{"compound": "InAlSb2", "space_group": "I-42d, no. 122", "system": "(001) face, terminated by half a layer of Sb, with InAl beneath, from the bulk band edges", "method": "HSE06", "ionization potential (IP) [eV]": 5.01}
{"compound": "A-type Y2O3", "space_group": "P-3m1", "system": "(0001) surface, ending in O over Y, from the bulk band edges", "method": "r2SCAN", "ionization potential (IP) [eV]": 6.44}
{"compound": "La2Mn2O3Se2", "space_group": "I4/mmm, no. 139", "system": "(101) face, La-terminated, with O beneath, from the bulk band edges", "method": "HSE06", "ionization potential (IP) [eV]": 3.55}
{"compound": "GaZr2(PO4)3", "space_group": "R-3c, no. 167", "system": "(10-14) face, ZrO2-terminated, with O beneath, from the bulk band edges", "method": "r2SCAN", "ionization potential (IP) [eV]": 6.49}
{"compound": "Cu2SiTe3", "space_group": "Cc", "system": "(021) surface, ending in Cu over Te, Cu, Te and Cu, from the bulk band edges", "method": "r²SCAN+rVV10", "ionization potential (IP) [eV]": 4.86}
{"compound": "C14H30CoN2O16", "space_group": "P-1, no. 2", "system": "(100) face, O-terminated, with O and CH4O beneath, from the bulk band edges", "method": "r²SCAN+U+rVV10", "ionization potential (IP) [eV]": 6.32}
{"compound": "Na2Cu2Si4O11", "space_group": "P-1, no. 2", "system": "(010) face, Na-terminated, with O and Si beneath, from the bulk band edges", "method": "HSE06", "ionization potential (IP) [eV]": 6.31}
{"compound": "double perovskite LiLa2OsO6", "system": "(001) face, terminated by half a layer of La2O2, with 2 O, LiOs, 2 O, La2O2 and 2 O beneath, from the bulk band edges", "method": "r2SCAN", "ionization potential (IP) [eV]": 3.10}